First-principles data

We ran DFT (PBEsol) on TiVCN (space group No. 156) (using the TiNbCN cell parameters) and found that its mean nearest-neighbour distance is 2.171 Å and its mean bond length between the V site and its 6 nearest neighbours is 2.160 Å.

When CSn₃ (space group No. 115) is calculated with DFT (PBEsol), the ρ is 6.457 g/cc, the mean nearest-neighbour distance is 2.439 Å, the unit-cell parameter a is 3.374 Å, the c is 8.317 Å and the Sn-site bond distance averaged over the first neighbor shell is 2.719 Å.